- PdAg₃ (P6₃/mmc, #194): M11-L density of states N(E) averaged over approximately EF ± 0.2 eV 0.245 states/eV per atom
- CsIrS₂ (P6₃/mmc, #194): PET-OMAD-S (machine-learned potential) formation energy per atom -0.75 eV per atom